When gaseous HfCpEt3 is calculated with PBE0-D3(BJ), the molecular dipole moment is 0.82 D, the HOMO energy level is -6.57 eV, the calculated E_LUMO − E_HOMO is 5.95 eV, the vibrational zero-point energy is 719.0 kJ mol⁻¹, the entropy at 298 K and standard pressure is 558 J/(mol K) and the harmonic wavenumber of the strongest infrared band is 823 cm⁻¹.

When an O atom (neighbours Ga at 1.83 Å (which has 4 O), Ga at 1.87 Å (3 O), Ga at 1.92 Å (4 O); 3.03 Å from the defect) at an O vacancy (charge +1; the missing O was bonded to 2 In and 2 Ga; nearest metals Ga at 1.8 Å, In at 2.1 Å, In at 2.2 Å, Ga at 2.5 Å and Ga at 3.8 Å) in amorphous In-Ga-O with In:Ga = 1:2 is calculated with HSE06 on r2SCAN geometries (remark: a learned potential made the glass; this form is never the stable one in HSE06), the integrated s spin density within the atom's PAW sphere is 0.005 electrons and the atomic p spin population (PAW sphere) is 0.070 electrons.

We ran binary-encounter-Bethe (BEB) theory on Hartree-Fock orbitals with an ωB97M-V threshold on gaseous Al(tBu) (name: (tert-butyl)aluminium) (remark: not checked against measurements) and found that its maximum total electron-impact ionization cross section is 14.9 Å² and its position of the maximum in the electron ionisation cross-section is 64 eV.

When an N atom (bonded to 2 C and Hf, and to Zn of the surface) of intact adsorbed HfCp(NMe2)3 on bare amorphous InGaZnO4 (coverage 0.86 per nm²) is calculated with r2SCAN ΔSCF on r2SCAN+rVV10 geometries (remark: not checked against measurements; one small patch, and a learned potential made the glass), the BE(N 1s) − BE(N 1s of N bound to 2 C and one Hf in gas-phase HfCp(NMe2)3) is 1.30 eV, the N 1s core-level shift in the initial-state approximation, referenced to N bonded to 2 C and Hf in gaseous tris(dimethylamido)cyclopentadienylhafnium is 2.41 eV and the core-hole screening contribution to the N 1s BE shift (referenced to N with 2 C and one Hf as bonded neighbors in HfCp(NMe2)3 vapor) is -1.11 eV.

We ran ωB97M-V//ωB97X-D3(BJ) on the gas-phase ion-pair process e⁻ + MoCl(OH) → MoCl⁺ + OH⁻ + e⁻ (remark: not checked against measurements) and found that its thermochemical onset at 0 K is 10.32 eV.

We ran DFT (LDA) on perovskite SrSnO3 ((001) film at +1% biaxial strain, space group Pnma) (remark: not checked against measurements) and found that its strain energy with respect to the stress-free structure is 10.7 meV per formula unit and its average biaxial stress (+ tensile, − compressive) is 2.7 GPa.

We ran r2SCAN on r2SCAN+rVV10 geometries on a C atom (in C6H10; bonded to 3 H and C; one of 2 alike) of reacted 3-hexyne (inserted into a surface Si-O bond) on dried amorphous SiO2, with strained, exposed Si and 1.4 free OH per nm² (coverage 0.69 per nm²) (remark: one small patch, and a learned potential made the glass; the surface is metastable, as it has a lower form; other products may be lower) and found that its ground-state q_Bader(C) is 0.09 e, its q_Bader(C) with the core hole (hole charge included) is -1.10 e and its Bader electron gain ΔN of the adsorbate in response to core ionization (overestimates the transferred charge) is 0.12.

When gaseous RhCp(NMe3) (name: (cyclopentadienyl)(trimethylamine)rhodium) is calculated with ωB97M-V//ωB97X-D3(BJ) (remark: not checked against measurements; a ground state's spin is unsure; the ion is at best metastable), the E(neutral) − E(anion) at the anion's equilibrium geometry is 0.45 eV.

When a Gd dopant on an Al site (Gd_Al) in wurtzite aluminum nitride (zero net charge) is calculated with hybrid DFT (HSE06), the smallest eigenvalue of the on-site force-constant matrix of Gd is 21.1 eV/Å², the Gd self-force constant in the principal direction of intermediate stiffness is 25.5 eV/Å² and the Gd self-force constant along the stiffest principal axis is 25.5 eV/Å².

We ran rev-vdW-DF2 on the reaction HF* → F* + H* on Si-terminated C49-TiSi2(021) (axes a < c < b) (remark: this method missed its lab check) and found that its Ea from the adsorbed reactant is 0.04 eV and its transition-state energy relative to the gas-phase reactant is -0.21 eV.

We ran harmonic transition-state theory on r2SCAN+rVV10//rev-vdW-DF2 on the reaction HBr* → Br* + H* on Mo/N-terminated β-Mo2N(001) (remark: the same calculation in rev-vdW-DF2 missed its lab check on barriers; the saddle is mainly another motion than the bond's breaking) and found that its log10 kf(200 °C) in s⁻¹ is 12.6, its log10 kf(300 °C) in s⁻¹ is 12.6, its log10 kf(400 °C) in s⁻¹ is 12.6, its log10 of the reverse rate constant in s⁻¹ at 300 °C, per site at unit coverages is -7.9 and its base-10 logarithm of the reactive sticking coefficient at 300 °C is 0.0.

We ran HSE06 on r2SCAN+rVV10 geometries on a free-standing (101) film of 6 cation layers cut from polar orthorhombic (Pca21) ZrO2 (polar axis c, 1×2 cell, with 1 × (O²⁻ added on the positive face and O²⁻ taken off on the negative face) per 74 Å² cell) (remark: not checked against measurements; the k-mesh can miss a band edge) and found that its bulk-based EA of the positively polarized surface is 2.08 eV and its electron affinity from the bulk CBM at the negative polar surface is 1.75 eV.

We ran DFT (r2SCAN) on SiGe (F-43m) with a substitutional nitrogen concentration of 1.5×10²¹ cm⁻³ (6.25% of the silicon sublattice) (ordered alloy, periodically repeated neutral dopants, lattice constants fixed at the undoped r2SCAN values, no SOC) (remark: not checked against measurements) and found that its CBM-referenced L-valley energy of the dopant-free host is 0.421 eV.

We ran harmonic transition-state theory on r2SCAN+rVV10//rev-vdW-DF2 on the dissociation of adsorbed SiI3CH3 into adsorbed SiI2CH3 and I on Cu(111) (remark: the same calculation in rev-vdW-DF2 missed its lab check on barriers) and found that its log10 kf(200 °C) in s⁻¹ is 12.8, its log10 kf(300 °C) in s⁻¹ is 12.9, its log10 kf(400 °C) in s⁻¹ is 12.9, its log10 of the reverse rate constant in s⁻¹ at 300 °C, per site at unit coverages is 5.8 and its base-10 logarithm of the reactive sticking coefficient at 300 °C is 0.0.

We ran DFT (r2SCAN) on Sn-doped polar orthorhombic (Pca2_1) Hf0.5Zr0.5O2 with Sn on 6.25% of the cation sites and uncompensated vacancies on 1.56% of the O sites (cell and ions relaxed to zero stress, single Hf15Zr15Sn2O63 SQS cell) (remark: not checked against measurements) and found that its mean static dielectric constant at fixed strain is 24.2, its mean high-frequency relative permittivity is 4.95, its clamped static relative permittivity along a (long axis) is 20.7, its ε22(0), electronic plus ionic, at fixed strain is 25.6 and its static relative permittivity εr along the polar c-axis at constant strain is 26.1.

We ran ωB97X-D3(BJ) on the gas-phase abstraction GaF3 + H → GaF2 + HF and found that its Ga–F bond distance (reacting bond, first reactant) is 1.73 angstrom, its MBO of the reacting Ga–F bond in reactant 1 is 1.06 and its Hirshfeld charge of Ga in the first reactant is 0.83 e.

We ran PBEsol ΔSCF on r2SCAN+rVV10 geometries on a Cl atom (bonded to Si, and to Hf of the surface; Cl-Si 2.14 Å, Cl-surface Hf 2.99 Å) of intact adsorbed Si(nPr)Cl3 on OH-terminated m-HfO2(-111) (terminal OH: 2.3 nm⁻², bridging OH: 2.3 nm⁻²) (0.76 nm⁻² coverage) (remark: its lab check passed, but had no case like this; at best metastable, as a reacted form is lower) and found that its Cl 2p3/2 core ionization energy (relative to the vacuum level of the surface with no adsorbate, calibrated using one experimental peak) is 204.85 eV.

When monoclinic (P21/c) Hf0.5Zr0.5O2 with Lu on 18.8% of the cation sites and compensating vacancies on 4.69% of the O sites (stress-free, one quasi-random Hf13Zr13Lu6O61 cell) is calculated with DFT (PBEsol) (remark: not checked against measurements; the monoclinic phase is strongly distorted), the shortest pseudocubic lattice parameter is 5.172 angstrom, the intermediate pseudocubic lattice parameter is 5.182 angstrom and the longest edge of the pseudocubic cell is 5.311 angstrom.

We ran r2SCAN+rVV10 on a 3-atom Ni cluster on bare θ-TaN(0001), ending in Ta (lowest form found, unreacted with the surface) (remark: this method missed its lab check; the program warned about an electronic state; the slab's magnetism may be an artefact) and found that its energy per atom to break the cluster up completely into isolated adatoms on the surface is 0.05 eV, its detachment energy of one atom to an isolated adatom is 0.14 eV, its excess energy per atom relative to the bulk metal is -0.16 eV and its binding energy per atom relative to free atoms (positive = bound) is 5.01 eV.

We ran ωB97M-V/C-PCM//B3LYP-D4 on the aqueous cleavage of the Si-O bond of Si(CH2NH2)(OH)2-OSiH3 (a cluster model of a low-k film or a silane's monolayer) by HF2⁻ (3 additional explicit water molecules, 1 M etchant, associative mechanism) (remark: this method missed its lab check; the change with temperature is unreliable) and found that its log10 of the per-bond transition state theory rate in s⁻¹ at 80 °C in 1 M etchant is 6.5.

When one Ca atom on free-standing monolayer 1H-WSe2 with one W vacancy is calculated with RPBE on r2SCAN+rVV10 geometries (remark: not checked against measurements; a trap on the path costs more to leave; from below, a trap on the path costs more to leave; assumes that the spin changes freely; leaving the opening costs more), the out-of-plane diffusion barrier across the sheet from the top side, from the landing site is 0.57 eV and the permeation barrier through the sheet from the lower side, relative to the adsorption site where the atom lands is 0.57 eV.

We ran DFT (r2SCAN) on an In atom (bonded to 6 O; 3.49 Å from the defect) at interstitial H (charge +1; as a hydroxyl; nearest metals In at 2.3 Å, Ga at 2.6 Å, In at 2.6 Å, In at 2.7 Å and Ga at 2.9 Å) in a-InGaZnO (In:Ga:Zn = 2:2:1) (remark: such values missed their lab check, which had only other elements; a learned potential made the glass) and found that its QCC C_Q for In-115 is 139 MHz and its asymmetry parameter η of the electric field gradient tensor is 0.26.

We ran DFT (r2SCAN) on the H-C pair (H_i–C_Si) in β-silicon nitride (total magnetic moment 0 μB for q = +1 and 1 μB for q = 0) (remark: one charge is never the lowest (negative U); such values missed their lab check) and found that its E(q = +1, Req of q = 0) − E(q = +1, Req of q = +1) is 1.20 eV and its E(q = 0, Req of q = +1) − E(q = 0, Req of q = 0) is 0.98 eV.

We ran B3LYP-D4/C-PCM on the fourth intermediate in the aqueous cleavage of the Si-N bond of Si(NH2)2F-NHSiH3 (a cluster model of silicon nitride) by H2F3⁻ (3 further explicit waters, etchant at 1 mol/L, associative path; at this point: adduct) and found that its Si–N distance to the leaving group is 1.787 angstrom, its Si–O bond distance (new bond) is 1.737 angstrom and its new bond–leaving group bond angle is 98 °.

We ran r2SCAN ΔSCF on r2SCAN+rVV10 geometries on a surface Mo atom (bonded to 10 Mo, and to 3 C of the adsorbate; level with the adsorbate-free surface's top heavy atom) beside intact adsorbed aniline on bare Mo(110) (coverage 0.89 per nm²) (remark: its lab check passed, but had no case like this) and found that its Mo 3d5/2 core-level binding energy relative to EF (calibrated against one experimental peak) is 227.74 eV, its Mo 3d5/2 CLS relative to the substrate component is -0.15 eV, its initial-state contribution to the Mo 3d5/2 core-level shift relative to the substrate peak is -0.07 eV and its final-state contribution to the Mo 3d5/2 core-level shift relative to the substrate peak is -0.08 eV.

When the gas-phase reaction Fe(CO)4(NH3) → Fe(CO)4 + NH3 is calculated with PBE0-D3(BJ), the R(Fe-N_LG) in the reactant, LG = leaving group is 2.068 angstrom, the summed Wiberg-Mayer bond order to the departing ligand is 0.33, the relaxed force constant of the breaking bond is 137 N/m, the q_Bader(leaving ligand) in the reactant is 0.17 e and the ΔE_elec for dissociation into unrelaxed fragments is 184 kJ mol⁻¹.

We ran r2SCAN+rVV10 on SnCl4 on (1×1)-H/Ru(0001), H at fcc sites (molecular adsorption, coverage 0.99 nm⁻²) and found that its energy cost of deforming the surface to its adsorbed geometry is 0.00 eV, its distortion energy of the adsorbate, E_dist,ads is 0.00 eV, its adsorbate-surface interaction energy relative to the deformed fragments is -0.49 eV, its dispersion component of the adsorption energy from the nonlocal correlation functional is -0.40 eV, its change in zero-point energy upon adsorption is 0.01 eV and its highest harmonic wavenumber of the adsorbate is 397 cm⁻¹.

We ran B2GP-PLYP-D3(BJ)//ωB97X-D3(BJ) on the gas-phase dissociative ionization e⁻ + Mo(NtBu)(OH) → Mo(NtBu)⁺ + OH + 2 e⁻ (remark: not checked against measurements; spin-contaminated) and found that its thermochemical onset at 0 K is 11.12 eV.

We ran DFT (LDA) on polar orthorhombic ZrO2 (No. 29) with Y on 6.25% of cation sites, filling adjacent cation planes perpendicular to the b axis one after another, and compensating vacancies on 1.56% of O sites (zero stress, Zr30Y2O63 supercell, homogeneous switching with the polar and spacer layers exchanging roles) (remark: the same calculation in r2SCAN+rVV10 missed its lab check; real films switch at far lower fields) and found that its intrinsic coercive field from the maximum slope of the switching path, forward is 9.5 MV/cm and its intrinsic switching field from the maximum slope of the energy path, backward is 8.1 MV/cm.

When In,Ta-codoped polar orthorhombic ZrO2 (Pca2₁) with 3.12% In and 3.12% Ta on the cation sites (cell and ions relaxed to zero stress, single Zr30InTaO64 SQS cell) is calculated with DFT (LDA) (remark: not checked against measurements), the a is 5.213 angstrom, the unit-cell edge b is 5.013 angstrom and the cell length c is 5.030 angstrom.

When the gas-phase reaction Cu(dmap)2 → CuH(dmap) + CH3N(CH3)CH2C(CH3)O (dmap: 1-dimethylamino-2-propoxide) is calculated with PBE0-D3(BJ), the magnitude of the imaginary vibrational wavenumber at the saddle point is 400 cm⁻¹, the breaking C-H bond distance at the TS is 1.533 angstrom, the breaking Cu-O bond distance at the TS is 2.644 angstrom and the d(Cu–H) at the transition state for the incipient bond is 1.643 angstrom.

When interstitial Ta (Ta_i) in diamond cubic silicon (space group #227) (total magnetic moment 3 μB for q = +2 and 2 μB for q = +1) is calculated with hybrid DFT (HSE06) (remark: the spin is unsure; from an extrapolated curve; such barriers missed their lab check, and real ones can be far lower), the electron capture barrier Eb (classical, CCD, initial charge state q = +2) is 1.55 eV.